* amorphous mixed oxide of indium, gallium and zinc in the atomic proportions 3:1:1, O atom (bonded to 1 In and 3 Ga; 2.41 Å from the defect) at an O vacancy (charge +2; the missing O was bonded to 1 In and 2 Ga; nearest metals Ga at 2.1 Å, Ga at 2.2 Å, In at 2.8 Å, In at 3.4 Å and In at 3.5 Å): r²SCAN (remark: not checked against measurements; a learned potential made the glass; without the cell's charged background, about 0.2 eV higher per unit of positive charge; with the core hole its sign may differ) initial-state O 1s binding-energy shift (relative to its element's mean in the defect-free film) 0.50 eV, initial-state O 1s binding-energy shift (relative to the same atom without the defect) 0.64 eV